Simulation summary

Compound	Space group	Case	Functional	Remark	Result
PtIn₆Ge₂O₉	Fm3̄m	point defect Pt_{Ge}	r2SCAN with HSE06 band edges	-	zero phonon line (hole capture at charge -2) 1.42 eV; relaxation energy (hole capture at charge -2) 0.28 eV; mean phonon energy (hole capture at charge -2) 48 meV; lower bound on the Huang Rhys factor (hole capture at charge -2) 5.8; classical barrier to nonradiative capture (hole capture at charge -2) 1.16 eV; emission peak if radiative (hole capture at charge -2) 1.14 eV
Mg0.25Zn0.75WO4	P2/c	random alloy	r2SCAN	-	volume 10.9 Å³ per atom
NiAs-type IrSn	P63/mmc	neutral Sn vacancy, Sn-rich	r2SCAN	ends as Ir on Sn's site beside a vacancy of Ir	unrelaxed formation energy 4.38 eV; change of net moment 0.0 μB
Sc₄Se₃S₂(312̄)	C2/m	outermost layer Sc₄Se₃S₂, subsurface Sc₄Se₃S₂	r2SCAN	-	outer atoms move out from slab middle (Sc) -0.20 Å; outer atoms move out from slab middle (Se) 0.12 Å
Sc₄RuCu₂Ga intermetallic	R3̄m	(0001) surface, outermost layer half a layer of Cu, subsurface Sc	r2SCAN	-	work function 3.10 eV
ordered Ga₀.₈₇₅Al₀.₁₂₅As	F4̄3m	point defect Ga_{Al}, growth conditions most conducive to defect formation	r2SCAN with HSE06 band edges	-	formation energy with Fermi level in mid gap -0.03 eV
iodyl disulfate	P2₁/c	point defect Hᵢ	HSE06	further charges may be stable	transition level above valence band (+1/-1) 3.08 eV; transition level below conduction band (+1/-1) 1.26 eV
Ta₄AlC₃ MAX phase(101̄0)	-	outermost layer Ta₂AlC₂, subsurface Ta₄C₂	r2SCAN	-	surface energy 2.90 J/m²
CaSc2S4	Pnma	(001) surface, ending in S over CaS	r2SCAN	-	outer atoms move out from slab middle (S) 0.02 Å
Ba2Ni5Ge4	C2/m	(001) surface, ending in Ba over Ge	r2SCAN	-	tensile surface stress averaged over directions 0.4 N/m
tungstia(112̄0)	R3̄c	outermost layer half a layer of W, subsurface O	r2SCAN	-	filled surface states above valence top 0.19 eV; tensile surface stress averaged over directions 0.2 N/m
stannite-type copper magnesium tin sulfide	-	point defect Mg_{Sn}, growth conditions most conducive to defect formation	r2SCAN with HSE06 band edges	further charges may be stable	formation energy with Fermi level at valence band top (charge 0) 2.68 eV; formation energy with Fermi level at valence band top (charge -1) 2.76 eV; formation energy with Fermi level at valence band top (charge -2) 3.29 eV